Calculated properties

(112̄0) ordered AlAs₀.₅Sb₀.₅ surface [R3m], 6.3 Å thick film
functional: LAK
conduction band minimum below the vacuum level: 4.8 eV

(112̄0) Ca₂SbBr surface [P6̄m2], 5.3 Å thick film
functional: GGA-PBEsol
surface energy: 0.3 J/m2

(100) TiMoN surface [Imma], 4.1 Å thick film
functional: optB88-vdW
calculated electronic band gap: 0.0 eV

HfTiSi4 [F222], Ta substituting for Hf, 1 in 6
functional: GGA-PBEsol
average DOS within approximately ±0.4 eV of the Fermi level: 0.330 states/eV per atom

NbReB₄ [P6̄m2]
functional: DFT-LDA
length of lattice vector a: 3.000 Å
c lattice constant: 14.08 Å

Y2Sc2Si3 [P-6m2], (11-20) surface, 11.8 Å film
functional: r2SCAN meta-GGA
remark: doubtful: it includes the strain energy of another functional's geometry
surface energy: 1.1 J/m2

TiSb₂ (titanium diantimonide) [I4/mcm], (101) face, 10.8 Å thick film
functional: WC
remark: doubtful: it includes the strain energy of another functional's geometry
surface energy: 1.1 J/m2

B2 cobalt aluminide, Ir_Co, on 1 of 16 sublattice sites
functional: SCAN
remark: doubtful
average DOS within approximately ±0.4 eV of the Fermi level: 0.355 states/eV per atom

(110) half-Heusler YNiBi surface, 13.5 Å thick film
functional: GGA-PBEsol
surface energy: 1.3 J/m2

(112̄0) CuPt-ordered Ga₀.₅Al₀.₅As surface, 6.0 Å thick film
functional: PET-MAD-S 1.6 (machine-learned potential)
surface energy: 0.8 J/m2

ordered PdSe₀.₂₅S₁.₇₅ [R3]
functional: GGA-PBE
remark: doubtful: the cell and its end members may not have kept one structure
enthalpy of mixing ΔH_mix from the Pa3̄ end members PdSe₂ and PdS₂: 8.651 meV/atom

Zr₂N [P4₂/mnm], O_N, with 12.5% oxygen
functional: GGA-PBEsol
average DOS within approximately ±0.4 eV of the Fermi level: 0.511 states/eV per atom

BaScAlB₂O₇ [R3]
functional: GGA-PBE
isotropic shear modulus μ (Hill approximation): 21.85 GPa
Hill-averaged Young's modulus: 59.91 GPa
maximum zone-centre vibrational frequency of the computational cell: 1230 cm⁻¹
enthalpy of mixing ΔH_mix from the R32 end members BaAl₂B₂O₇ and BaSc₂B₂O₇: 5.531 meV/atom
Poisson's ratio (Voigt–Reuss–Hill average): 0.371
vL (polycrystal): 6.085 km/s

Sc3Al2N5 [C2/m]
functional: GGA-PBEsol
bulk modulus K: 224 GPa

ZnPt, (001) thin film, t ≈ 7 Å, outermost Pt atoms replaced with Cd
functional: GGA-PBEsol
average nearest-neighbour interatomic distance: 2.528 Å
thickness t measured between outermost atomic centres: 6.103 Å
separation between a replacement atom and the closest atom in the rest of the thin film: 2.566 Å

Zr3CN2 [P-3m1], neutral N vacancy, 24-atom cell, from the pure elements
functional: GGA-PBE
defect formation energy: 3.1 eV